DFT results

| compound | space group | functional | result |
|---|---|---|---|
| CdIrBr6 | C2/m | r2SCAN+rVV10 | electron density of states mass 7.0 m_e; effective density of conduction states at 300 K 4.6e+20 per cm³; distance to the next conduction band of its spin 1.73 eV; hole mass 6.8 m_e; hole density of states mass 6.2 m_e; effective density of valence states at 300 K 3.9e+20 per cm³ |
| Na2PdF5 | C2/m | r2SCAN | electron density of states mass 6.9 m_e; effective density of conduction states at 300 K 4.6e+20 per cm³; distance to the next conduction band of its spin 0.11 eV; hole mass 0.58 m_e; hole density of states mass 5.0 m_e; effective density of valence states at 300 K 2.8e+20 per cm³ |
| CsYP2Se7 | C2 | r2SCAN+rVV10 | electron density of states mass 0.73 m_e; effective density of conduction states at 300 K 1.6e+19 per cm³; distance to the next conduction band 0.64 eV; hole mass 1.9 m_e; hole density of states mass 1.7 m_e; effective density of valence states at 300 K 5.7e+19 per cm³ |
| Na3Li3Mn2(CO3)2(PO4)2 | P1 | r2SCAN+U | electron density of states mass 0.62 m_e; effective density of conduction states at 300 K 1.2e+19 per cm³; distance to the next conduction band of its spin 0.68 eV; hole density of states mass 15 m_e; effective density of valence states at 300 K 1.5e+21 per cm³; distance to the next valence band of its spin 0.16 eV |
| Tl3La2HoTe6 | C2/m | r2SCAN+rVV10 | electron density of states mass 2.2 m_e; effective density of conduction states at 300 K 8.2e+19 per cm³; distance to the next conduction band 0.18 eV; hole mass 0.27 m_e; hole density of states mass 0.26 m_e; effective density of valence states at 300 K 3.4e+18 per cm³ |
| KSnVCl6 | P312 | r2SCAN+U+rVV10 | electron density of states mass 4.1 m_e; effective density of conduction states at 300 K 2.1e+20 per cm³; distance to the next conduction band of its spin 1.54 eV; distance to the conduction bottom of the other spin 1.49 eV; hole mass 1.8 m_e; hole density of states mass 1.8 m_e |
| K3LiPu2O9 | P-3m1 | r2SCAN | electron density of states mass 7.3 m_e; effective density of conduction states at 300 K 4.9e+20 per cm³; distance to the next conduction band of its spin 0.00 eV; hole mass 2.7 m_e; hole density of states mass 6.7 m_e; effective density of valence states at 300 K 4.4e+20 per cm³ |
| CaYCuTeS2 | Cmcm | r2SCAN | electron density of states mass 1.2 m_e; effective density of conduction states at 300 K 3.3e+19 per cm³; distance to the next conduction band 0.28 eV; hole mass 0.51 m_e; hole density of states mass 1.1 m_e; effective density of valence states at 300 K 3e+19 per cm³ |
| Ta2O5 | P2/m | r2SCAN | electron density of states mass 1.0 m_e; effective density of conduction states at 300 K 2.7e+19 per cm³; distance to the next conduction band 0.02 eV; hole mass 2.5 m_e; hole density of states mass 1.8 m_e; effective density of valence states at 300 K 6.3e+19 per cm³ |
| NaCdZn2F7 | Imma | r2SCAN | electron density of states mass 0.51 m_e; effective density of conduction states at 300 K 9e+18 per cm³; distance to the next conduction band 3.03 eV; hole mass 2.3 m_e; hole density of states mass 3.1 m_e; effective density of valence states at 300 K 1.4e+20 per cm³ |
| C10H16Cl4Se | C2/c | r2SCAN+rVV10 | electron density of states mass 17 m_e; effective density of conduction states at 300 K 1.8e+21 per cm³; distance to the next conduction band 0.00 eV; hole mass 2.8 m_e; hole density of states mass 3.1 m_e; effective density of valence states at 300 K 1.4e+20 per cm³ |
| PtI4 | Pbca | r2SCAN+rVV10 | electron density of states mass 8.1 m_e; effective density of conduction states at 300 K 5.8e+20 per cm³; distance to the next conduction band 0.00 eV; hole mass 2.3 m_e; hole density of states mass 2.2 m_e; effective density of valence states at 300 K 8.3e+19 per cm³ |
| Cs4Cu2BiAs | Amm2 | r2SCAN+rVV10 | electron density of states mass 0.91 m_e; effective density of conduction states at 300 K 2.2e+19 per cm³; distance to the next conduction band 0.31 eV; hole mass 2.1 m_e; hole density of states mass 3.0 m_e; effective density of valence states at 300 K 1.3e+20 per cm³ |
| LiTlSrBr4 | P21/m | r2SCAN+rVV10 | electron density of states mass 1.9 m_e; effective density of conduction states at 300 K 6.4e+19 per cm³; distance to the next conduction band 0.00 eV; hole mass 1.9 m_e; hole density of states mass 4.0 m_e; effective density of valence states at 300 K 2e+20 per cm³ |
| CsRb3Cu2As2 | Pm | r2SCAN+rVV10 | electron density of states mass 0.39 m_e; effective density of conduction states at 300 K 6.1e+18 per cm³; distance to the next conduction band 0.33 eV; hole mass 2.4 m_e; hole density of states mass 2.1 m_e; effective density of valence states at 300 K 7.4e+19 per cm³ |
| Ca2TaN3 | Cmc21 | r2SCAN | electron density of states mass 0.67 m_e; effective density of conduction states at 300 K 1.4e+19 per cm³; distance to the next conduction band 0.77 eV; hole mass 1.2 m_e; hole density of states mass 2.4 m_e; effective density of valence states at 300 K 9.2e+19 per cm³ |
| TlAg2ScF6 | R-3 | r2SCAN | electron density of states mass 1.6 m_e; effective density of conduction states at 300 K 5e+19 per cm³; distance to the next conduction band 1.20 eV; hole mass 42 m_e; hole density of states mass 40 m_e; effective density of valence states at 300 K 6.3e+21 per cm³ |
| IrGa3 | P42/mnm | r2SCAN | electron density of states mass 0.73 m_e; effective density of conduction states at 300 K 1.6e+19 per cm³; distance to the next conduction band 0.00 eV; hole mass 0.79 m_e; hole density of states mass 3.1 m_e; effective density of valence states at 300 K 1.4e+20 per cm³ |
| C16H14ClNO3S | P1 | r2SCAN+rVV10 | electron density of states mass 7.4 m_e; effective density of conduction states at 300 K 5e+20 per cm³; distance to the next conduction band 1.12 eV; hole mass 19 m_e; hole density of states mass 11 m_e; effective density of valence states at 300 K 9.4e+20 per cm³ |
| In6IBr5 | C2/m | r2SCAN+rVV10 | electron density of states mass 0.29 m_e; effective density of conduction states at 300 K 3.9e+18 per cm³; distance to the next conduction band 0.78 eV; hole mass 0.29 m_e; hole density of states mass 0.28 m_e; effective density of valence states at 300 K 3.8e+18 per cm³ |
| PbGaF5 | I4/m | r2SCAN | electron density of states mass 0.76 m_e; effective density of conduction states at 300 K 1.7e+19 per cm³; distance to the next conduction band 0.26 eV; hole mass 4.4 m_e; hole density of states mass 11 m_e; effective density of valence states at 300 K 8.9e+20 per cm³ |
| Dy4Si3S12 | P21/c | r2SCAN | electron density of states mass 2.1 m_e; effective density of conduction states at 300 K 7.7e+19 per cm³; distance to the next conduction band 0.00 eV; hole mass 3.3 m_e; hole density of states mass 4.2 m_e; effective density of valence states at 300 K 2.2e+20 per cm³ |
| SrSn(PO4)2 | C2/c | r2SCAN | electron density of states mass 0.67 m_e; effective density of conduction states at 300 K 1.4e+19 per cm³; distance to the next conduction band 0.54 eV; hole mass 2.4 m_e; hole density of states mass 2.7 m_e; effective density of valence states at 300 K 1.1e+20 per cm³ |
| KBaYB6O12 | R3 | r2SCAN | electron density of states mass 0.58 m_e; effective density of conduction states at 300 K 1.1e+19 per cm³; distance to the next conduction band 0.96 eV; hole mass 9.5 m_e; hole density of states mass 16 m_e; effective density of valence states at 300 K 1.6e+21 per cm³ |
| Li3SrCrN3 | R-3 | r2SCAN | electron density of states mass 6.1 m_e; effective density of conduction states at 300 K 3.8e+20 per cm³; distance to the next conduction band of its spin 0.05 eV; hole mass 2.9 m_e; hole density of states mass 3.5 m_e; effective density of valence states at 300 K 1.6e+20 per cm³ |
| NaGdSiS4 | P21 | r2SCAN | electron density of states mass 37 m_e; effective density of conduction states at 300 K 5.6e+21 per cm³; distance to the next conduction band of its spin 0.01 eV; hole mass 1.9 m_e; hole density of states mass 3.5 m_e; effective density of valence states at 300 K 1.6e+20 per cm³ |
| Li2ZnHfO4 | I-4m2 | r2SCAN | electron density of states mass 1.6 m_e; effective density of conduction states at 300 K 5.2e+19 per cm³; distance to the next conduction band 0.28 eV; hole mass 0.96 m_e; hole density of states mass 3.1 m_e; effective density of valence states at 300 K 1.4e+20 per cm³ |
| PrYCu2O2S2 | P4mm | r2SCAN | electron density of states mass 0.41 m_e; effective density of conduction states at 300 K 6.6e+18 per cm³; distance to the next conduction band 0.48 eV; hole mass 1.3 m_e; hole density of states mass 2.8 m_e; effective density of valence states at 300 K 1.2e+20 per cm³ |
| Ag(BF4)2 | C2/m | r2SCAN+rVV10 | electron density of states mass 15 m_e; effective density of conduction states at 300 K 1.5e+21 per cm³; hole density of states mass 21 m_e; effective density of valence states at 300 K 2.5e+21 per cm³; distance to the next valence band of its spin 0.25 eV |
| Li3AtBr2 | Cc | r2SCAN+rVV10 | electron density of states mass 0.35 m_e; effective density of conduction states at 300 K 5.1e+18 per cm³; distance to the next conduction band 1.56 eV; hole mass 3.2 m_e; hole density of states mass 6.8 m_e; effective density of valence states at 300 K 4.5e+20 per cm³ |
| Co5O8 | C2 | r2SCAN+U | electron density of states mass 4.3 m_e; effective density of conduction states at 300 K 2.2e+20 per cm³; distance to the next conduction band of its spin 0.09 eV; hole mass 6.1 m_e; hole density of states mass 13 m_e; effective density of valence states at 300 K 1.2e+21 per cm³ |
| CdSb2 | P43212 | r2SCAN+rVV10 | electron density of states mass 0.20 m_e; effective density of conduction states at 300 K 2.2e+18 per cm³; distance to the next conduction band 0.00 eV; hole mass 0.52 m_e; hole density of states mass 1.3 m_e; effective density of valence states at 300 K 3.8e+19 per cm³ |